Relaxed structures from a DFT study of these cases:
- an O vacancy with added 2 H near the interface of amorphous HfO2 on amorphous SiO2
- an O vacancy near the interface of amorphous HfO2 on amorphous SiO2

They can include metastable forms and reference structures, such as a clean host or a free molecule. Learned potentials proposed many of the starting structures, and made any amorphous part.

A periodic cell (H2Hf40O149Si35, charge +3, net moment 1 μB), relaxed in HSE06:
226
Lattice="11 0 0 0 11 0 0 0 24.3671" pbc="T T T"
O 7.008 3.75 0.031
Si 7.889 2.384 0.139
O 0.375 8.767 0.13
Hf 7.963 7.293 0.184
Hf 3.35 10.871 0.199
O 1.182 3.109 0.5
O 6.876 1.29 0.835
Hf 4.228 7.69 0.817
O 1.528 0.145 0.954
O 9.223 2.777 1.008
Hf 10.534 4.571 1.099
O 6.176 7.978 1.166
Hf 10.623 10.47 1.315
O 8.95 8.749 1.352
O 8.716 5.816 1.486
Hf 7.156 10.067 1.465
O 3.816 1.003 1.84
O 3.405 9.314 1.846
O 8.822 0.173 1.951
Hf 1.883 1.896 2.089
O 0.661 5.756 2.218
O 3.472 6.742 2.408
O 4.347 3.557 2.54
O 0.01 1.181 2.612
Hf 5.593 2.021 2.67
O 0.222 9.031 2.743
O 5.752 10.793 2.852
O 7.356 3.007 2.976
Hf 9.158 1.887 3.109
O 9.817 4.062 3.172
Hf 1.678 7.6 3.238
Hf 7.933 4.966 3.297
O 7.516 9.153 3.288
O 1.362 3.255 3.432
Hf 9.339 8.302 3.395
Hf 3.696 10.446 3.511
Hf 4.128 5.177 3.686
O 6.079 5.622 3.696
O 2.347 0.857 3.897
Hf 0.427 4.931 4.282
O 8.436 6.698 4.333
O 10.974 7.095 4.338
O 8.18 0.607 4.377
O 2.769 8.75 4.446
O 2.236 5.931 4.516
O 5.274 1.654 4.585
Hf 6.659 10.134 4.846
O 10.07 2.289 5.121
Hf 1.183 1.95 5.162
O 4.676 10.175 5.209
O 3.967 3.92 5.314
O 9.381 9.112 5.256
O 7.733 4.448 5.437
O 6.198 8.206 5.489
O 4.522 6.331 5.582
O 0.334 0.157 5.804
O 1.355 3.894 5.806
Hf 6.598 6.266 5.77
O 10.25 5.279 5.961
Hf 9.243 0.3 6.093
Hf 9.915 7.284 6.165
Hf 4.161 8.39 6.165
Hf 4.531 2.247 6.365
Hf 9.175 3.604 6.594
Hf 2.82 5.157 6.581
O 2.524 1.664 6.661
O 7.33 10.657 6.677
O 8.456 1.825 7.149
O 8.166 6.82 7.064
O 0.515 8.014 7.117
O 3.197 7.026 7.434
O 2.805 9.72 7.392
Hf 0.835 10.046 7.368
O 4.953 0.591 7.552
O 6.016 2.908 7.588
O 9.809 10.332 7.823
O 3.515 3.7 7.93
O 5.132 8.759 7.909
O 0.085 3.067 7.985
O 1.331 5.495 8.042
O 5.945 5.813 8.035
Hf 6.834 0.996 8.244
O 8.897 4.288 8.469
Hf 1.903 2.265 8.559
O 0.913 0.515 8.756
Hf 1.754 7.405 8.789
Hf 7.899 6.08 8.959
Hf 4.091 10.342 8.96
Hf 5.205 4.027 9.238
Hf 10.895 4.642 9.251
O 9.892 6.509 9.3
Hf 4.994 7.386 9.361
O 3.387 1.269 9.529
O 0.522 8.962 9.538
O 6.176 10.468 9.601
O 8.505 1.177 9.674
O 3.273 8.471 9.682
O 7.025 7.635 9.814
Hf 10.131 10.889 9.793
O 3.912 5.776 9.899
O 6.048 2.233 10.049
O 6.961 4.665 10.177
O 1.457 3.527 10.3
O 1.174 6.284 10.499
Hf 8.035 2.95 10.618
O 9.166 9.307 10.687
O 9.923 3.698 10.912
Hf 10.533 7.721 10.913
O 4.053 3.636 10.992
Hf 7.146 9.38 10.996
O 10.901 0.918 11.252
O 5.217 8.351 11.309
O 3.962 10.587 11.279
Hf 4.244 1.675 11.411
Hf 2.682 5.088 11.421
Hf 0.361 2.646 11.946
O 9.096 6.674 11.883
Si 4.271 9.319 12.223
O 7.436 10.907 12.198
O 2.492 1.894 12.48
O 7.9 2.467 12.479
O 0.478 7.892 12.617
O 5.486 1.573 12.911
O 3.6 5.986 12.915
Si 7.044 1.21 13.048
O 1.135 4.378 12.988
O 7.362 8.207 12.978
O 3.053 8.721 13.093
Si 8.518 7.071 13.306
O 5.327 9.755 13.415
Si 1.893 1.355 13.919
O 0.447 2.044 13.889
O 1.726 10.773 13.872
O 7.819 5.846 14.083
Si 6.267 8.668 14.123
Si 0.17 7.576 14.159
Si 4.363 6.116 14.309
O 9.561 7.805 14.312
O 9.744 4.102 14.353
Si 2.327 9.395 14.386
Si 0.349 4.518 14.452
O 5.444 7.338 14.47
O 7.419 0.955 14.616
O 5.072 4.679 14.585
O 0.471 6.101 14.694
O 1.128 8.544 15.032
O 2.895 1.686 15.143
Si 8.479 4.793 15.117
O 7.149 9.373 15.296
O 3.393 6.384 15.609
O 3.437 9.68 15.553
Si 7.761 10.836 15.673
O 7.243 3.951 15.791
O 0.904 3.878 15.85
Si 5.624 4.041 15.961
O 9.308 10.949 16.151
O 5.06 2.562 16.313
O 9.187 5.555 16.357
Si 3.604 1.925 16.555
O 0.441 1.411 16.879
O 6.993 0.166 17.105
Si 1.018 2.935 17.143
Si 3.974 6.254 17.105
Si 3.729 9.912 17.107
O 4.942 4.946 17.166
O 3.843 0.539 17.445
Si 10.073 0.713 17.356
O 2.603 2.809 17.474
O 5.001 7.485 17.477
Si 8.794 5.778 17.882
O 7.301 6.339 17.963
O 2.585 9.188 17.99
O 9.196 1.862 18.121
O 2.817 6.494 18.222
Si 6.828 10.344 18.415
O 0.216 3.461 18.469
O 9.834 6.818 18.515
Si 6.219 7.333 18.518
O 6.919 8.804 18.536
O 10.28 10.585 18.533
O 8.749 4.394 18.689
H 4.883 0.575 18.805
Si 9.704 3.154 18.986
Si 2.465 7.903 18.983
O 5.671 0.207 19.331
O 0.985 7.826 19.578
O 7.917 10.761 19.738
Si 10.475 7.376 19.864
O 5.769 6.981 20.018
Si 9.653 10.289 19.969
O 3.505 8.262 20.184
O 9.649 8.734 20.3
Si 6.719 0.58 20.644
O 9.506 2.889 20.587
O 7.022 2.102 20.721
O 10.327 6.27 21.037
Si 4.58 7.41 21.04
O 10.132 0.214 21.163
Si 8.22 2.897 21.563
O 3.796 6.124 21.574
O 7.61 4.335 21.888
O 6.235 10.768 21.874
O 5.254 8.361 22.195
O 1.196 10.163 22.392
Si 0.069 0.383 22.517
O 0.78 1.855 22.488
O 1.058 7.357 22.535
Si 10.658 6.475 22.617
O 2.463 4.067 22.744
O 5.07 4.217 22.749
Si 3.718 5.112 22.848
O 8.359 2.064 22.948
Si 6.066 9.542 22.947
Si 6.576 4.648 23.119
Si 1.416 8.768 23.214
O 9.546 7.412 23.318
Si 1.869 2.694 23.388
O 6.738 6.19 23.463
O 10.723 5.179 23.576
O 7.463 9.217 23.648
O 3.064 1.629 23.668
O 10.209 0.129 23.824
O 2.921 8.87 23.783
O 3.748 6.066 24.142
H 10.547 8.284 24.205
O 5.233 10.126 24.21

A periodic cell (H2Hf40O149Si35, charge +2), relaxed in HSE06:
226
Lattice="11 0 0 0 11 0 0 0 24.3671" pbc="T T T"
O 7.03 3.714 0.114
Si 7.979 2.392 0.201
Hf 8.034 7.378 0.16
Hf 3.308 10.814 0.203
O 0.764 8.8 0.537
O 1.206 3.294 0.572
O 7.013 1.277 0.94
Hf 4.323 7.664 0.881
O 9.309 2.818 1.065
Hf 10.605 4.652 1.144
O 6.243 8.059 1.221
O 1.653 0.31 1.267
O 9.008 8.731 1.42
Hf 10.834 10.452 1.399
O 8.738 5.841 1.47
Hf 7.265 10.104 1.494
O 3.995 0.933 1.85
O 3.431 9.315 1.861
O 9.011 0.166 2.001
Hf 2.244 2.139 2.068
O 0.67 5.889 2.293
O 4.176 3.417 2.524
O 3.464 6.746 2.462
Hf 5.661 1.987 2.682
O 0.17 1.403 2.921
O 5.83 10.829 2.926
O 7.388 3.041 2.965
O 0.216 9.146 2.99
Hf 9.252 1.908 3.103
O 9.834 4.148 3.218
Hf 7.924 4.987 3.185
Hf 1.65 7.653 3.219
O 7.554 9.199 3.336
O 1.52 3.474 3.415
Hf 9.345 8.334 3.427
Hf 3.727 10.486 3.484
O 6.012 5.554 3.607
Hf 4.046 5.136 3.658
O 2.562 1.045 3.909
Hf 0.415 5.004 4.324
O 8.357 6.705 4.306
O 8.199 0.639 4.386
O 10.941 7.125 4.408
O 2.778 8.784 4.458
O 5.403 1.717 4.63
O 2.224 6.002 4.585
Hf 6.668 10.183 4.851
Hf 1.142 2 4.99
O 10.024 2.362 5.171
O 4.674 10.227 5.216
O 3.94 3.934 5.323
O 9.333 9.12 5.337
O 7.661 4.464 5.416
O 6.166 8.245 5.45
O 4.524 6.341 5.551
Hf 6.595 6.299 5.631
O 0.315 0.207 5.737
O 1.324 3.9 5.826
O 10.215 5.315 6.026
Hf 9.232 0.371 6.09
Hf 4.149 8.413 6.113
Hf 9.885 7.33 6.215
Hf 4.508 2.244 6.324
Hf 9.086 3.658 6.539
O 2.485 1.668 6.604
Hf 2.805 5.195 6.561
O 7.332 10.69 6.705
O 8.091 6.813 7.04
O 0.498 8.082 7.145
O 8.422 1.869 7.17
Hf 0.835 10.122 7.288
O 2.783 9.726 7.387
O 4.926 0.609 7.543
O 3.228 7.049 7.46
O 5.97 2.92 7.603
O 9.831 10.379 7.816
O 3.476 3.734 7.939
O 5.117 8.805 7.886
O 0.083 3.08 8.044
O 1.31 5.566 8.027
O 5.872 5.809 8.101
Hf 6.816 1.002 8.223
Hf 1.901 2.288 8.452
O 8.875 4.306 8.46
O 0.93 0.52 8.753
Hf 1.74 7.474 8.776
Hf 7.846 6.071 8.925
Hf 4.056 10.37 8.932
Hf 5.178 4.05 9.216
Hf 10.877 4.695 9.196
O 9.836 6.549 9.28
Hf 4.977 7.42 9.303
O 3.369 1.309 9.515
O 0.491 8.995 9.595
O 6.138 10.488 9.597
O 8.482 1.162 9.666
O 3.256 8.513 9.686
O 7.002 7.645 9.793
Hf 10.151 10.875 9.778
O 3.882 5.826 9.932
O 6.014 2.238 10.073
O 6.946 4.652 10.175
O 1.453 3.594 10.299
O 1.141 6.322 10.498
Hf 8.024 2.944 10.58
O 9.137 9.317 10.676
O 9.904 3.745 10.878
Hf 10.488 7.725 10.903
O 4.036 3.666 11.002
Hf 7.12 9.392 10.964
O 10.812 0.957 11.285
Hf 4.285 1.704 11.35
O 5.205 8.375 11.294
O 3.925 10.622 11.287
Hf 2.697 5.141 11.385
Hf 0.355 2.719 11.804
O 9.082 6.683 11.947
Si 4.252 9.337 12.194
O 7.376 10.909 12.179
O 2.433 1.921 12.412
O 7.894 2.461 12.446
O 0.434 7.971 12.61
O 5.464 1.592 12.919
Si 7.025 1.218 13.033
O 3.5 5.943 13.003
O 7.325 8.235 12.989
O 3.031 8.691 13.047
O 1.015 4.236 13.084
Si 8.479 7.112 13.35
O 5.263 9.772 13.424
Si 1.996 1.367 13.857
O 0.388 1.832 13.873
O 1.915 10.799 13.976
Si 0.119 7.638 14.141
Si 6.215 8.687 14.126
H 10.754 1.191 14.207
O 7.794 5.916 14.186
O 9.524 7.882 14.336
O 9.657 4.111 14.365
Si 4.329 6.104 14.364
O 5.395 7.345 14.432
Si 2.375 9.326 14.379
Si 0.238 4.573 14.49
O 7.48 0.951 14.574
O 5.063 4.682 14.634
O 0.421 6.151 14.647
O 2.851 1.99 15.037
O 1.103 8.587 15.011
Si 8.437 4.819 15.187
O 7.068 9.394 15.312
O 3.475 9.47 15.588
O 3.445 6.395 15.719
Si 7.634 10.875 15.73
O 7.228 3.925 15.816
O 0.757 3.888 15.859
Si 5.62 4.045 16.012
O 9.147 10.966 16.317
O 4.979 2.6 16.363
O 9.196 5.516 16.427
Si 3.483 2.054 16.518
O 0.281 1.457 16.875
O 6.673 0.284 16.985
Si 3.456 10.006 17.079
O 3.483 0.577 17.193
Si 0.884 2.968 17.172
O 5.06 4.985 17.232
Si 4.112 6.302 17.194
Si 9.962 0.726 17.51
O 2.482 2.901 17.453
O 5.142 7.527 17.528
H 4.871 9.721 17.663
Si 8.901 5.818 17.973
O 7.52 6.608 18.049
O 2.559 9.174 18.066
O 9.092 1.904 18.218
Si 6.159 10.435 18.205
O 2.975 6.517 18.328
O 0.125 3.5 18.5
O 10.099 6.707 18.547
O 6.894 9.072 18.545
Si 6.369 7.528 18.595
O 10.336 10.659 18.658
O 8.693 4.448 18.788
Si 9.632 3.183 19.081
Si 2.593 7.9 19.107
O 5.812 0.305 19.472
O 1.152 7.776 19.724
Si 10.625 7.337 19.928
O 5.929 7.106 20.081
O 3.679 8.348 20.22
Si 9.8 10.282 20.151
O 9.797 8.681 20.294
O 8.277 10.809 20.314
Si 6.895 0.545 20.683
O 9.566 2.898 20.676
O 7.092 2.121 20.81
O 10.489 6.231 21.097
Si 4.747 7.516 21.127
O 10.747 0 21.233
Si 8.26 2.878 21.644
O 3.946 6.238 21.671
O 7.73 4.346 22.02
O 6.232 10.927 21.989
O 5.417 8.45 22.276
O 0.95 1.929 22.592
O 1.012 7.569 22.613
Si 0.369 0.404 22.665
O 5.161 4.221 22.747
Si 10.664 6.617 22.672
O 2.557 4.148 22.772
Si 3.844 5.154 22.893
O 1.669 10.344 22.917
O 8.464 2.059 23.038
Si 6.121 9.713 23.024
O 9.398 7.455 23.145
Si 6.647 4.649 23.201
Si 1.947 2.837 23.506
Si 1.557 8.753 23.531
O 6.739 6.178 23.606
O 10.799 5.371 23.696
O 3.154 8.697 23.829
O 7.507 9.368 23.772
O 10.419 0.121 23.903
O 3.087 1.828 24.065
O 3.875 5.995 24.257
O 5.254 10.257 24.289

A periodic cell (H2Hf40O149Si35, charge +2), relaxed in HSE06:
226
Lattice="11 0 0 0 11 0 0 0 24.3671" pbc="T T T"
O 7.024 3.715 0.031
Si 7.928 2.365 0.142
Hf 8.004 7.324 0.143
O 0.465 8.757 0.201
Hf 3.345 10.802 0.192
O 1.158 3.201 0.549
O 6.929 1.267 0.853
Hf 4.299 7.615 0.875
O 9.249 2.79 1.016
Hf 10.559 4.583 1.11
O 1.631 0.142 1.159
O 6.235 7.983 1.152
O 9.001 8.756 1.334
Hf 7.21 10.082 1.435
Hf 10.718 10.515 1.387
O 8.715 5.855 1.492
O 3.936 0.899 1.846
O 8.89 0.18 1.944
O 3.493 9.282 1.854
Hf 2.108 2.001 2.061
O 0.66 5.789 2.239
O 3.455 6.698 2.445
O 4.152 3.399 2.52
O 0.075 1.264 2.674
Hf 5.61 1.968 2.673
O 0.231 9.027 2.785
O 5.825 10.79 2.883
O 7.353 2.999 2.952
Hf 9.193 1.893 3.093
O 9.806 4.081 3.171
Hf 7.905 4.959 3.25
O 7.533 9.114 3.245
Hf 1.664 7.577 3.257
O 1.416 3.314 3.418
Hf 9.335 8.254 3.354
Hf 3.727 10.44 3.494
O 6.008 5.514 3.643
Hf 4.052 5.087 3.675
O 2.44 0.919 3.876
O 8.185 0.586 4.347
Hf 0.398 4.925 4.294
O 8.386 6.666 4.316
O 10.943 7.077 4.349
O 2.759 8.748 4.446
O 2.208 5.922 4.546
O 5.281 1.659 4.586
Hf 6.691 10.07 4.819
Hf 1.162 1.941 5.075
O 10.048 2.296 5.112
O 9.324 9.082 5.225
O 4.707 10.141 5.188
O 3.909 3.88 5.31
O 7.698 4.421 5.416
O 6.18 8.149 5.45
O 4.494 6.284 5.564
O 0.311 0.135 5.717
Hf 6.562 6.209 5.745
O 1.306 3.867 5.81
O 10.211 5.276 5.971
Hf 9.224 0.302 6.058
Hf 4.147 8.356 6.135
Hf 9.86 7.28 6.16
Hf 4.486 2.205 6.349
O 2.471 1.636 6.624
Hf 9.142 3.591 6.574
Hf 2.778 5.134 6.582
O 7.32 10.631 6.657
O 8.419 1.81 7.119
O 8.11 6.79 7.051
O 0.478 8.002 7.094
O 2.787 9.694 7.349
Hf 0.827 10.039 7.281
O 3.162 7.005 7.42
O 4.917 0.552 7.519
O 5.967 2.874 7.572
O 9.801 10.293 7.756
O 3.467 3.669 7.92
O 5.103 8.723 7.883
O 0.033 3.047 7.978
O 1.289 5.482 8.036
O 5.892 5.771 8.021
Hf 6.8 0.96 8.209
Hf 1.854 2.24 8.521
O 8.845 4.258 8.452
O 0.883 0.477 8.69
Hf 1.706 7.394 8.773
Hf 7.845 6.041 8.941
Hf 4.055 10.316 8.932
Hf 5.158 3.996 9.224
Hf 10.847 4.618 9.238
O 9.831 6.478 9.293
Hf 4.944 7.355 9.338
O 3.346 1.244 9.49
O 0.47 8.939 9.524
O 8.459 1.13 9.627
O 6.13 10.433 9.566
O 3.228 8.456 9.652
Hf 10.098 10.828 9.729
O 6.97 7.589 9.804
O 3.861 5.754 9.895
O 5.996 2.196 10.028
O 6.916 4.623 10.161
O 1.413 3.516 10.268
O 1.129 6.279 10.499
Hf 7.993 2.902 10.584
O 9.104 9.269 10.635
O 9.869 3.667 10.88
Hf 10.48 7.701 10.9
O 4.014 3.614 10.978
Hf 7.094 9.35 10.974
O 10.855 0.887 11.161
O 3.919 10.562 11.246
O 5.162 8.321 11.285
Hf 4.208 1.648 11.374
Hf 2.629 5.053 11.416
Hf 0.306 2.598 11.905
O 9.078 6.66 11.926
O 7.378 10.895 12.133
Si 4.224 9.298 12.198
O 2.411 1.872 12.373
O 7.859 2.436 12.446
O 0.411 8.008 12.584
O 5.442 1.547 12.884
Si 7.004 1.177 13.022
O 1.057 4.349 12.951
O 3.512 5.914 12.959
O 7.324 8.215 12.965
O 3.005 8.708 13.075
Si 8.482 7.093 13.333
O 5.282 9.74 13.382
O 0.367 1.931 13.801
Si 1.883 1.424 13.872
O 7.759 5.901 14.142
Si 0.132 7.667 14.126
Si 6.206 8.646 14.11
O 1.987 10.854 14.055
O 9.677 4.177 14.286
Si 4.327 6.061 14.328
O 9.524 7.854 14.32
Si 0.275 4.595 14.395
O 5.389 7.301 14.393
Si 2.399 9.371 14.437
O 7.406 0.891 14.564
O 5.051 4.63 14.595
O 0.459 6.173 14.598
O 2.839 2.117 14.961
O 1.096 8.62 15.004
Si 8.428 4.803 15.125
O 7.057 9.33 15.307
O 3.538 9.414 15.604
O 7.232 3.873 15.742
O 3.451 6.341 15.69
Si 7.618 10.823 15.719
O 0.76 3.939 15.793
Si 5.623 3.997 15.967
O 9.134 10.921 16.277
O 4.959 2.572 16.382
O 9.113 5.535 16.389
Si 3.423 2.06 16.45
O 0.267 1.498 16.814
O 6.675 0.19 16.991
O 3.345 0.585 17.095
Si 0.864 3.004 17.094
Si 3.646 9.999 17.102
O 5.11 4.965 17.192
Si 4.133 6.268 17.153
Si 9.961 0.736 17.408
O 2.457 2.939 17.412
O 5.171 7.489 17.487
Si 8.881 5.838 17.939
O 2.633 9.17 18.04
Si 5.781 10.282 17.953
O 9.057 1.899 18.125
O 7.608 6.783 18.133
O 3.01 6.492 18.302
O 0.07 3.537 18.417
O 10.163 6.628 18.489
Si 6.318 7.532 18.635
O 10.375 10.687 18.577
O 8.625 4.455 18.735
O 6.582 9.136 18.75
H 5.543 1.345 19.031
Si 9.584 3.184 18.978
Si 2.613 7.896 19.04
O 5.745 0.437 19.303
O 1.175 7.738 19.688
Si 10.645 7.31 19.852
Si 9.817 10.264 20.028
O 5.868 6.965 20.079
O 3.662 8.31 20.218
O 9.823 8.665 20.197
O 8.273 10.75 20.17
Si 6.914 0.428 20.585
O 9.504 2.844 20.574
O 7.033 2.002 20.779
O 10.417 6.239 21.058
Si 4.683 7.413 21.096
O 10.665 -0.001 21.179
Si 8.225 2.805 21.563
O 3.839 6.154 21.62
O 6.16 10.678 21.756
O 7.668 4.27 21.891
O 5.318 8.294 22.315
O 0.931 1.896 22.531
O 1.1 7.423 22.535
Si 0.325 0.384 22.591
Si 10.704 6.519 22.622
O 5.135 4.201 22.7
O 2.523 4.099 22.78
O 1.617 10.289 22.753
Si 3.803 5.107 22.863
Si 6.091 9.58 22.934
O 8.422 2.016 22.975
Si 6.639 4.613 23.1
O 9.598 7.476 23.298
Si 1.549 8.731 23.327
Si 1.914 2.777 23.483
O 6.828 6.151 23.452
O 10.77 5.25 23.617
O 7.49 9.277 23.667
O 10.402 0.136 23.859
O 3.045 8.694 23.893
O 3.062 1.759 24.003
O 3.876 5.975 24.211
O 5.267 10.212 24.187
H 10.624 8.314 24.256

A periodic cell (H2Hf40O149Si35, charge +1, net moment 1 μB), relaxed in HSE06:
226
Lattice="11 0 0 0 11 0 0 0 24.3671" pbc="T T T"
O 7.069 3.694 0.121
Hf 8.045 7.361 0.147
Si 8.008 2.364 0.194
Hf 3.333 10.795 0.201
O 0.792 8.778 0.543
O 1.21 3.274 0.564
O 7.036 1.254 0.926
Hf 4.332 7.636 0.883
O 9.333 2.789 1.062
Hf 10.602 4.639 1.129
O 6.252 8.035 1.195
O 1.675 0.285 1.264
O 9.019 8.703 1.407
Hf 10.851 10.44 1.412
O 8.742 5.827 1.468
Hf 7.277 10.09 1.486
O 4.008 0.918 1.847
O 3.474 9.307 1.844
O 9.019 0.138 1.998
Hf 2.251 2.119 2.069
O 0.67 5.863 2.276
O 4.17 3.397 2.52
O 3.465 6.731 2.463
Hf 5.664 1.97 2.693
O 0.17 1.362 2.897
O 5.846 10.813 2.923
O 7.395 3.015 2.962
O 0.214 9.121 2.988
Hf 9.255 1.884 3.103
O 9.835 4.125 3.202
Hf 7.923 4.966 3.199
Hf 1.643 7.624 3.223
O 7.548 9.155 3.313
O 1.512 3.445 3.409
Hf 9.343 8.298 3.417
Hf 3.738 10.468 3.48
O 6.007 5.519 3.613
Hf 4.037 5.113 3.667
O 2.561 1.021 3.904
Hf 0.406 4.978 4.318
O 8.358 6.676 4.311
O 8.197 0.606 4.37
O 10.932 7.097 4.396
O 2.774 8.771 4.439
O 5.373 1.705 4.623
O 2.212 5.98 4.575
Hf 6.68 10.129 4.849
Hf 1.142 1.973 4.994
O 10.021 2.335 5.159
O 4.689 10.189 5.202
O 3.912 3.907 5.314
O 9.311 9.089 5.319
O 7.67 4.435 5.414
O 6.166 8.198 5.449
O 4.509 6.309 5.551
O 0.304 0.173 5.699
Hf 6.578 6.252 5.659
O 1.303 3.88 5.814
O 10.204 5.293 6.012
Hf 9.221 0.346 6.082
Hf 4.14 8.384 6.116
Hf 9.863 7.298 6.212
Hf 4.48 2.223 6.334
O 2.458 1.653 6.606
Hf 9.098 3.627 6.558
Hf 2.78 5.162 6.573
O 7.324 10.664 6.694
O 8.078 6.781 7.045
O 0.487 8.043 7.128
O 8.407 1.843 7.155
Hf 0.839 10.084 7.244
O 2.79 9.714 7.34
O 3.194 7.023 7.447
O 4.913 0.58 7.526
O 5.948 2.899 7.588
O 9.83 10.335 7.778
O 3.455 3.7 7.928
O 5.098 8.766 7.88
O 0.044 3.054 8.02
O 1.284 5.519 8.02
O 5.853 5.777 8.08
Hf 6.794 0.992 8.223
Hf 1.864 2.257 8.485
O 8.839 4.263 8.471
O 0.926 0.47 8.699
Hf 1.706 7.422 8.781
Hf 7.814 6.038 8.937
Hf 4.042 10.349 8.923
Hf 5.146 4.017 9.23
Hf 10.854 4.642 9.225
O 9.814 6.505 9.254
Hf 4.929 7.377 9.304
O 3.358 1.292 9.501
O 0.454 8.946 9.582
O 6.12 10.46 9.577
O 8.465 1.129 9.651
O 3.216 8.495 9.656
Hf 10.132 10.829 9.744
O 6.96 7.613 9.783
O 3.828 5.798 9.925
O 6 2.216 10.044
O 6.911 4.631 10.181
O 1.427 3.554 10.284
O 1.098 6.28 10.48
Hf 8.006 2.916 10.574
O 9.095 9.29 10.652
O 9.875 3.706 10.89
Hf 10.428 7.685 10.876
O 4.018 3.65 11.005
Hf 7.079 9.363 10.956
O 10.883 0.921 11.166
O 3.908 10.594 11.242
O 5.157 8.341 11.269
Hf 4.217 1.679 11.38
Hf 2.621 5.083 11.419
Hf 0.317 2.645 11.885
O 8.973 6.662 11.88
Si 4.195 9.306 12.16
O 7.341 10.865 12.178
O 2.44 1.916 12.421
O 7.88 2.417 12.433
O 0.369 7.862 12.577
O 5.451 1.573 12.895
Si 7.008 1.182 13.031
O 1.053 4.38 12.959
O 3.481 5.93 13.014
O 7.243 8.19 12.989
O 2.946 8.677 12.97
Si 8.397 7.055 13.305
O 5.195 9.736 13.398
Si 1.829 1.363 13.845
O 0.371 2.02 13.814
O 1.701 10.777 13.764
O 7.73 5.837 14.13
Si 0.051 7.566 14.115
Si 6.151 8.679 14.128
O 9.675 4.117 14.317
O 9.452 7.79 14.297
Si 2.229 9.361 14.257
Si 0.276 4.528 14.415
Si 4.297 6.082 14.372
O 5.33 7.342 14.49
O 7.417 0.92 14.575
O 5.046 4.668 14.638
O 0.397 6.112 14.671
O 1.003 8.57 14.937
O 2.801 1.743 15.069
Si 8.43 4.771 15.13
O 6.992 9.376 15.318
O 3.277 9.553 15.495
O 0.826 3.894 15.805
O 7.231 3.851 15.76
O 3.42 6.321 15.769
Si 7.532 10.87 15.763
Si 5.631 3.988 15.979
O 4.92 2.593 16.34
O 9.128 5.501 16.392
O 9.032 10.92 16.38
Si 3.469 1.924 16.519
O 0.152 1.498 16.816
H 1.313 10.489 16.818
Si 2.717 10.144 16.904
O 6.557 0.306 16.974
Si 0.852 2.946 17.106
O 3.623 0.466 17.246
O 5.166 4.975 17.232
Si 4.104 6.177 17.209
H 4.793 8.394 17.328
O 2.439 2.778 17.433
Si 9.876 0.744 17.488
O 5.204 7.506 17.462
Si 8.911 5.819 17.94
O 2.932 8.993 18.008
O 7.566 6.685 18.069
Si 5.85 10.465 18.139
O 9.026 1.923 18.227
O 0.092 3.522 18.43
O 3.117 6.426 18.446
O 10.136 6.683 18.494
O 6.8 9.165 18.56
Si 6.465 7.615 18.664
O 10.341 10.717 18.654
O 8.674 4.474 18.784
Si 9.616 3.197 19.052
Si 2.673 7.862 19.13
O 5.784 0.37 19.46
O 1.174 7.801 19.602
Si 10.657 7.341 19.867
O 5.909 7.102 20.066
Si 9.804 10.29 20.127
O 9.819 8.677 20.224
O 3.649 8.307 20.335
O 8.288 10.795 20.326
Si 6.888 0.531 20.631
O 9.582 2.918 20.654
O 7.113 2.103 20.815
O 10.541 6.247 21.052
Si 4.763 7.487 21.177
O 10.763 10.961 21.234
Si 8.282 2.86 21.632
O 4.007 6.175 21.691
O 6.243 10.893 21.95
O 7.741 4.326 22.017
O 5.463 8.409 22.305
O 0.957 1.902 22.588
Si 10.673 6.611 22.641
O 1.018 7.57 22.599
Si 0.38 0.374 22.664
O 2.571 4.115 22.769
O 5.18 4.161 22.786
Si 3.869 5.102 22.917
O 1.689 10.325 22.919
O 8.505 2.05 23.03
Si 6.151 9.711 23.013
O 9.389 7.43 23.102
Si 6.669 4.615 23.208
Si 1.953 2.808 23.505
Si 1.576 8.737 23.533
O 6.748 6.149 23.602
O 10.804 5.366 23.671
O 3.175 8.666 23.82
O 7.532 9.364 23.769
O 10.438 0.091 23.906
O 3.096 1.806 24.061
O 3.881 5.954 24.272
O 5.278 10.263 24.269
